First-principles data

Calculations on Sn₃Sr (space group No. 166) with r²SCAN yield a width of hyperbolic range of 0.00 eV and a mean interband ε2 from 800 to 2500 nm of 59.
With r²SCAN, we obtain for Sc6CP2Se3 (space group C2/m) a width of hyperbolic range of 0.12 eV and a mean interband ε2 from 800 to 2500 nm of 3.5.
With r²SCAN, we obtain for CuMg₂Se₃ (space group No. 193) a width of hyperbolic range of 1.36 eV and a mean interband ε2 from 800 to 2500 nm of 3.4.
Calculations on Ca₃LaRh (space group No. 12) with r²SCAN yield a width of hyperbolic range of 0.00 eV and a mean interband ε2 from 800 to 2500 nm of 32.
Calculations on PdAuIn2 (space group P-3m1) with r²SCAN yield a width of hyperbolic range of 0.00 eV and a mean interband ε2 from 800 to 2500 nm of 28.
With r²SCAN, we obtain for Ni₂Ta (space group No. 139) a width of hyperbolic range of 0.00 eV and a mean interband ε2 from 800 to 2500 nm of 12.
With r²SCAN, we obtain for In₂Mg₆N (space group No. 123) a width of hyperbolic range of 0.00 eV and a mean interband ε2 from 800 to 2500 nm of 38.
Calculations on ScNiAl (space group Pnma) with r²SCAN yield a width of hyperbolic range of 0.00 eV and a mean interband ε2 from 800 to 2500 nm of 40.